Simulation summary

compound, space group, system, theory, remark, result
Be17Zr2, R-3m, -, r2SCAN, -, mean atomic volume 9.4 Å3/atom
RbKLi2Mn4As4, P4/nmm, -, r2SCAN, -, maximum magnetic moment on an individual atom 4.06 Bohr magnetons; saturation magnetization 0.00 T; E(lowest non-FM order) − E(FM) -388 meV per magnetic atom
NbTlK2CsO3F3, I4mm, -, r²SCAN+rVV10, -, net magnetic moment μ 0.00 μB/atom
In3LaTe6, P4/ncc, -, r²SCAN+rVV10, -, shear modulus of elasticity 16 GPa; Young's modulus 39 GPa
Sn4RhLa4(10-1), C2/m, -, r2SCAN, -, work function Φ 2.93 eV
Zr(CO3)(OH)2, P21, -, r2SCAN, -, calculated min. direct gap 4.68 eV
W11CrAl8O48, P2, -, HSE06, -, calculated Eg 4.22 eV
ReUB4, P-6, -, r2SCAN, -, density ρ 12.48 g cm⁻³; energy above the lowest-energy combination of other phases 143 meV per atom; cohesive energy 6.73 eV per atom; density of states at the Fermi level 0.41 per eV per atom
Ga4PtRu2(001), I4/mmm, -, r2SCAN, -, work function Φ 3.45 eV
magnesium hafnate, R3c, -, "r²SCAN+U, scaled to measurement", -, photoluminescence (PL) emission energy of divalent manganese from r2SCAN with a Hubbard U correction 1.77 eV
PbHfB, P-3m1, -, revTPSS, -, density ρ 12.47 g cm⁻³; density of states at the Fermi level 0.47 per eV per atom
NiCsO2F, Cmcm, -, r²SCAN+U, the magnetic order is undecided, net magnetic moment μ 0.40 μB/atom
Ga16BiCa7Se16S16, P2, -, r²SCANh, -, density ρ 4.14 g cm⁻³; energy above the lowest-energy combination of other phases 46 meV per atom
Sr2Th3CSb3, P63/mcm, -, r2SCAN, -, formation enthalpy -0.94 eV per atom
InZr3(111), Pm-3n, -, r2SCAN, -, work function Φ 3.64 eV
Li2BaTiSe4, I-42m, (100) surface, r²SCAN+rVV10, -, valence band maximum below the vacuum level 6.37 eV
Sn4Zr3HfO12, Pc, -, r2SCAN, -, shear modulus of elasticity 46 GPa; Young's modulus 110 GPa
Hf6K3N8, P-31m, -, r2SCAN, -, shear modulus of elasticity 78 GPa; Young's modulus 194 GPa
CdMgSr3As2Se2, R3m, -, r²SCAN+rVV10, -, shear modulus of elasticity 34 GPa; Young's modulus 84 GPa
ordered In0.5Al0.5Sb, I-42d, -, r²SCAN+rVV10, -, bulk modulus B0 52 GPa
VPbO4, I41/a, -, r²SCAN+U, -, mean atomic volume 12.5 Å3/atom
ordered LuSb0.25As0.75, Pm-3m, -, r²SCAN+rVV10, -, mean atomic volume 24.1 Å3/atom
Hf3AlN5(11-20), P-31m, -, r2SCAN, -, specific surface energy 1.40 J/m2
CsTaP2O8(0001), P-3, -, band alignment in G0W0 (on r²SCAN's bands), -, "IP (G0W0, most stable surface) 7.76 eV; EA (G0W0, most stable surface) 1.01 eV"